DFT results

formula	space group	functional	remark	result
tetragonal AgZn2InS4	No. 121	ensemble Monte Carlo (on r2SCAN's valleys corrected by HSE06)	-	fall of the electrons' velocity between the field of its maximum and twice that field 33 %; maximum drift velocity of electrons 1.90 10⁷ cm/s; field at which electrons reach 90% of their maximum velocity 43 kV/cm; electron mobility along the field by Monte Carlo 640 cm²/(V s); field at the electrons' peak velocity 57 kV/cm; mean energy of electrons at 100 kV/cm 0.831 eV
monoclinic AgCdAlTe3	No. 8	ensemble Monte Carlo (on r2SCAN's valleys corrected by HSE06)	-	fall of the electrons' velocity between the field of its maximum and twice that field 20 %; maximum drift velocity of electrons 1.34 10⁷ cm/s; field at which electrons reach 90% of their maximum velocity 11 kV/cm; electron mobility along the field by Monte Carlo 1400 cm²/(V s); field at the electrons' peak velocity 15 kV/cm; mean energy of electrons at 20 kV/cm 0.209 eV
tetragonal Ca4ZnO5	No. 79	ensemble Monte Carlo (on r2SCAN's valleys corrected by HSE06)	-	fall of the electrons' velocity between the field of its maximum and twice that field 22 %; maximum drift velocity of electrons 1.61 10⁷ cm/s; field at which electrons reach 90% of their maximum velocity 550 kV/cm; electron mobility along the field by Monte Carlo 77 cm²/(V s); field at the electrons' peak velocity 780 kV/cm; mean energy of electrons at 300 kV/cm 0.067 eV
MgCdSi2P4	I-4	ensemble Monte Carlo (on r2SCAN's valleys corrected by HSE06)	-	fall of the electrons' velocity between the field of its maximum and twice that field 15 %; maximum drift velocity of electrons 1.29 10⁷ cm/s; field at which electrons reach 90% of their maximum velocity 42 kV/cm; electron mobility along the field by Monte Carlo 540 cm²/(V s); mean energy of electrons at 100 kV/cm 0.310 eV; mean velocity of electrons over their first 50 nm at 100 kV/cm 1.66 10⁷ cm/s
hexagonal In2TeSe	No. 187	ensemble Monte Carlo (on r2SCAN's valleys corrected by HSE06)	-	fall of the electrons' velocity between the field of its maximum and twice that field 17 %; maximum drift velocity of electrons 1.20 10⁷ cm/s; field at which electrons reach 90% of their maximum velocity 6.3 kV/cm; electron mobility along the field by Monte Carlo 2600 cm²/(V s); mean energy of electrons at 20 kV/cm 0.246 eV; mean velocity of electrons over their first 50 nm at 20 kV/cm 1.81 10⁷ cm/s
Ruddlesden-Popper barium orthostannate	-	ensemble Monte Carlo (on r2SCAN's valleys corrected by HSE06)	-	fall of the electrons' velocity between the field of its maximum and twice that field 18 %; maximum drift velocity of electrons 1.67 10⁷ cm/s; field at which electrons reach 90% of their maximum velocity 440 kV/cm; electron mobility along the field by Monte Carlo 81 cm²/(V s); mean energy of electrons at 300 kV/cm 0.082 eV; mean velocity of electrons over their first 50 nm at 300 kV/cm 1.19 10⁷ cm/s
Zn3InAlSe6	R3	ensemble Monte Carlo (on r2SCAN's valleys corrected by HSE06)	-	fall of the electrons' velocity between the field of its maximum and twice that field 35 %; maximum drift velocity of electrons 1.45 10⁷ cm/s; field at which electrons reach 90% of their maximum velocity 32 kV/cm; electron mobility along the field by Monte Carlo 530 cm²/(V s); field at the electrons' peak velocity 44 kV/cm; mean energy of electrons at 20 kV/cm 0.062 eV
CaHg2Se2S	Cmc21	ensemble Monte Carlo (on r2SCAN's valleys corrected by HSE06)	-	fall of the electrons' velocity between the field of its maximum and twice that field 31 %; maximum drift velocity of electrons 1.38 10⁷ cm/s; field at which electrons reach 90% of their maximum velocity 41 kV/cm; electron mobility along the field by Monte Carlo 320 cm²/(V s); field at the electrons' peak velocity 53 kV/cm; mean energy of electrons at 100 kV/cm 0.980 eV
tetragonal AgMg2InTe4	No. 121	ensemble Monte Carlo (on r2SCAN's valleys corrected by HSE06)	-	fall of the electrons' velocity between the field of its maximum and twice that field 20 %; maximum drift velocity of electrons 1.16 10⁷ cm/s; field at which electrons reach 90% of their maximum velocity 18 kV/cm; electron mobility along the field by Monte Carlo 750 cm²/(V s); mean energy of electrons at 20 kV/cm 0.106 eV; mean velocity of electrons over their first 50 nm at 20 kV/cm 0.93 10⁷ cm/s
trigonal ThCu2P2	No. 164	ensemble Monte Carlo (on r2SCAN's valleys corrected by HSE06)	-	fall of the electrons' velocity between the field of its maximum and twice that field 13 %; maximum drift velocity of electrons 0.98 10⁷ cm/s; field at which electrons reach 90% of their maximum velocity 11 kV/cm; electron mobility along the field by Monte Carlo 1300 cm²/(V s); mean energy of electrons at 100 kV/cm 0.347 eV; mean velocity of electrons over their first 50 nm at 100 kV/cm 1.22 10⁷ cm/s
ZnAs	Pbca	ensemble Monte Carlo (on r2SCAN's valleys corrected by HSE06)	with couplings borrowed from higher states	fall of the electrons' velocity between the field of its maximum and twice that field 15 %; maximum drift velocity of electrons 0.77 10⁷ cm/s; field at which electrons reach 90% of their maximum velocity 17 kV/cm; electron mobility along the field by Monte Carlo 600 cm²/(V s); mean energy of electrons at 100 kV/cm 0.441 eV; mean velocity of electrons over their first 50 nm at 100 kV/cm 1.54 10⁷ cm/s
trigonal Mg2ZnAs2	No. 156	ensemble Monte Carlo (on r2SCAN's valleys corrected by HSE06)	with couplings borrowed from higher states	fall of the electrons' velocity between the field of its maximum and twice that field 22 %; maximum drift velocity of electrons 1.05 10⁷ cm/s; field at which electrons reach 90% of their maximum velocity 51 kV/cm; electron mobility along the field by Monte Carlo 260 cm²/(V s); field at the electrons' peak velocity 75 kV/cm; mean energy of electrons at 100 kV/cm 0.312 eV
CuMg2InS4	I-42m	ensemble Monte Carlo (on r2SCAN's valleys corrected by HSE06)	-	fall of the electrons' velocity between the field of its maximum and twice that field 26 %; maximum drift velocity of electrons 1.71 10⁷ cm/s; field at which electrons reach 90% of their maximum velocity 62 kV/cm; electron mobility along the field by Monte Carlo 470 cm²/(V s); field at the electrons' peak velocity 87 kV/cm; mean energy of electrons at 100 kV/cm 0.323 eV
monoclinic ScGa7N8	No. 8	ensemble Monte Carlo (on r2SCAN's valleys corrected by HSE06)	-	fall of the electrons' velocity between the field of its maximum and twice that field 40 %; maximum drift velocity of electrons 2.98 10⁷ cm/s; field at which electrons reach 90% of their maximum velocity 140 kV/cm; electron mobility along the field by Monte Carlo 1800 cm²/(V s); field at the electrons' peak velocity 200 kV/cm; mean energy of electrons at 300 kV/cm 1.147 eV
chalcopyrite CuGaS2	I-42d	ensemble Monte Carlo (on r2SCAN's valleys corrected by HSE06)	-	fall of the electrons' velocity between the field of its maximum and twice that field 30 %; maximum drift velocity of electrons 1.745 10⁷ cm/s; field at which electrons reach 90% of their maximum velocity 27 kV/cm; electron mobility along the field by Monte Carlo 1000 cm²/(V s); field at the electrons' peak velocity 38 kV/cm; mean energy of electrons at 100 kV/cm 0.635 eV
kesterite Ag2ZnSiSe4	-	ensemble Monte Carlo (on r2SCAN's valleys corrected by HSE06)	-	fall of the electrons' velocity between the field of its maximum and twice that field 32 %; maximum drift velocity of electrons 1.73 10⁷ cm/s; field at which electrons reach 90% of their maximum velocity 21 kV/cm; electron mobility along the field by Monte Carlo 870 cm²/(V s); field at the electrons' peak velocity 27 kV/cm; mean energy of electrons at 100 kV/cm 0.817 eV